{"compound": "Al2GaScN4", "space_group": "Cmmm", "method": "r2SCAN+rVV10", "harmonic mean of the directional hole effective masses [m_0]": 0.599}
{"compound": "Zn3CdMgSe5", "space_group": "R3m", "method": "LDA", "harmonic mean of the directional hole effective masses [m_0]": 0.288}